monoclinic CdI2Cl [C2] / PBEsol / θD from elastic constants: 72.53 K